First-principles data

* baddeleyite-type HfO₂, Cuᵢ–La_{Hf}, charge -1, spin 1/2, about C1 symmetry, nucleus: O with 4 Hf at 2.08 to 2.32 Å and 1 Cu at 2.23 Å, 2.23 Å from the atom with the most spin: r2SCAN on HSE06 geometries (remark: this charge is never the stable one) quadrupole coupling eQVzz/h of ¹⁷O 1.44 MHz, net spin on the atom (in its Voronoi cell) 0.083 electrons
* Nb at the (21-31) twin boundary in hcp Ru, one solute atom per 0.93 nm²: RPBE (remark: the same calculation in r2SCAN missed its lab check) segregation energy from a substitutional site in bulk Ru (negative if bound) (most stable site) -0.64 eV
* α-Al₂O₃ [R3̄c], Co_{Al} center, μ_tot(q = +1) = 1 μB, μ_tot(q = 0) = 0 μB: HISS (remark: such values missed their lab check) emission width at 0 K (electron capture at charge +1) 0.72 eV
* V_O defect in the interface region of HfO₂ on GaAs(110), 5.4 Å into the amorphous HfO2 from interface 1, the upper (110) face of GaAs against HfO2, at a site bonded to 3 Hf, Fermi level at the VBM of GaAs, against O2 molecules: DFT-HSE06 (remark: one site in one model; not converged with the cell's size; a lower structure may be missing; not checked against measurements) formation energy (charge +2) 4.29 eV